| crystal | system | theory | remark | result |
|---|---|---|---|---|
| In-Ga-Zn oxide (amorphous, 2:3:1 metal atomic ratio) | In atom (with a share of the trapped electrons; neighbours O at 2.10, 2.13 and 2.16 Å; nearest metal Ga at 2.65 Å; 1.34 Å from the defect) at an O vacancy (charge 0; the missing O was bonded to 1 In and 2 Ga; nearest metals In at 1.3 Å, Ga at 1.8 Å, Ga at 2.4 Å, In at 3.3 Å and Zn at 3.5 Å) | LAK ΔSCF on r²SCAN geometries | not checked against measurements; a learned potential made the glass | ΔEB(In 3d) with respect to the pristine-film In average -0.05 eV |
| a-InGaO (In:Ga = 3:1) | In atom (neighbours O at 2.10, 2.20, 2.20, 2.20 and 2.39 Å; H at 1.89 Å; nearest metal In at 3.04 Å; 1.89 Å from the defect) at an O vacancy holding one H (charge +1; as H on metal; the missing O was bonded to 3 In and 1 Ga; nearest metals In at 2.1 Å, In at 2.1 Å, Ga at 2.4 Å, In at 2.6 Å and In at 3.6 Å) | HSE06 ΔSCF on r²SCAN geometries | not checked against measurements; a learned potential made the glass; without the cell's charged background, about 0.2 eV higher per unit of positive charge | ΔEB(In 3d) with respect to the pristine-film In average 0.35 eV |
| amorphous In-Ga-Zn oxide (In:Ga:Zn = 4:1:1) | metal with a share of the trapped electrons at interstitial H (charge -1; with two electrons trapped on metals) | r²SCAN ΔSCF | not checked against measurements; a learned potential made the glass; without the cell's charged background, about 0.2 eV higher per unit of positive charge; some sites may ionize in a larger cell; some sites aren't minima in HSE06; most sites include a lasting rearrangement of the glass; most sites are probably less stable than at charge +1 | In 3d binding energy minus its mean value in the defect-free film (averaged over 46 In sites) -0.27 eV; In 3d BE shift vs. the defect-free film's In mean (lowest of 46 In sites) -0.92 eV; Eb(In 3d, highest of 46 In sites) − Eb(In 3d, defect-free film mean) 0.61 eV; mean shift in In 3d core-electron binding energy (ΔCEBE) across the 13 sites whose first coordination shell is 3 O, measured from the In average in the defect-free film -0.05 eV; mean shift in In 3d core-electron binding energy (ΔCEBE) across the 23 sites whose first coordination shell is 4 O, measured from the In average in the defect-free film -0.38 eV; mean shift in In 3d core-electron binding energy (ΔCEBE) across the 9 sites whose first coordination shell is 5 O, measured from the In average in the defect-free film -0.34 eV |
| amorphous In-Ga-Zn oxide (In:Ga:Zn = 5:1:3) | In atom (with a share of the trapped electrons; neighbours O at 2.15, 2.16, 2.35 and 2.35 Å; nearest metal Zn at 2.96 Å; 1.63 Å from the defect) at an O vacancy with one H 3.8 Å away (charge -1; as H on metal; the missing O was bonded to 1 Ga and 2 Zn; the metals nearest to the vacant site are In at 1.6 Å, In at 1.8 Å, Zn at 1.9 Å, Zn at 3.5 Å and In at 3.6 Å) | r²SCAN ΔSCF | not checked against measurements; a learned potential made the glass; it may ionize in a larger cell; metals trap two of the electrons, and in HSE06 such forms are almost never as stable as charge +1; without the cell's charged background, about 0.2 eV higher per unit of positive charge | ΔEB(In 3d) with respect to the pristine-film In average -0.41 eV |